Calculated properties

## polar orthorhombic (Pca21) Hf0.5Zr0.5O2 with Y on 6.25% of the cation sites and Ta on 6.25% of the cation sites, (001) film at -2% biaxial strain, one quasi-random Hf14Zr14Y2Ta2O64 cell, uniform polarization reversal through the tetragonal structure
r2SCAN+rVV10 results
mean travel of the anions relative to the cations: 0.596 Å
effective charge of an anion over its travel: -2.04 e

## calcium- and hafnium-codoped wurtzite Al0.67Sc0.33N, with 4.17% and 4.17% of cation sites occupied, respectively, stress-free, one quasi-random Al28Sc16Hf2Ca2N48 cell, uniform polarization reversal through the layered hexagonal structure
r2SCAN+rVV10 results
mean travel of the anions relative to the cations: 1.009 Å
effective charge of an anion over its travel: -3.05 e

## polar Pca2₁ phase of HfO2 with 6.25 cat.% Sc and compensating vacancies on 1.56% of O sites, (001) film at +1% biaxial strain, one quasi-random Hf30Sc2O63 cell, uniform polarization reversal with oxygen crossing the cation planes, through Pbcm
r2SCAN+rVV10 results
mean travel of the anions relative to the cations: 0.708 Å
effective charge of an anion over its travel: -2.06 e

## polar Pca2₁ phase of ZrO2 with 6.25 cat.% La and compensating vacancies on 1.56% of O sites, (001) film at -1% biaxial strain, one quasi-random Zr30La2O63 cell, uniform polarization reversal with the polar and spacer layers swapping roles
r2SCAN+rVV10 results
mean travel of the anions relative to the cations: 0.510 Å
effective charge of an anion over its travel: -2.01 e

## magnesium- and hafnium-codoped wurtzite Al0.75Sc0.25N, with 2.08% and 2.08% of cation sites occupied, respectively, stress-free, one quasi-random Al34Sc12HfMgN48 cell, uniform polarization reversal through the layered hexagonal structure
r2SCAN+rVV10 results
mean travel of the anions relative to the cations: 1.085 Å
effective charge of an anion over its travel: -3.00 e

## wurtzite GaN with Li on 12.5% of the cation sites and Ti on 25% of the cation sites, stress-free, one quasi-random Ga30Ti12Li6N48 cell, uniform polarization reversal through the layered hexagonal structure
r2SCAN+rVV10 results
mean travel of the anions relative to the cations: 1.159 Å
effective charge of an anion over its travel: -3.03 e

## polar Pca2₁ phase of HfO2 with 6.25 cat.% Mg and compensating vacancies on 3.12% of O sites, (111) film at -2% biaxial strain, one quasi-random Hf30Mg2O62 cell, uniform polarization reversal with the polar and spacer layers swapping roles
r2SCAN+rVV10 results
mean travel of the anions relative to the cations: 0.511 Å
effective charge of an anion over its travel: -1.96 e

## ferroelectric Pca21-phase Hf0.75Zr0.25O2 with uncompensated V_O (6.25% of O sites), stress-free, one quasi-random Hf24Zr8O60 cell, uniform polarization reversal with oxygen crossing the cation planes, through Pbcm
r2SCAN+rVV10 results
mean travel of the anions relative to the cations: 0.678 Å
effective charge of an anion over its travel: -2.10 e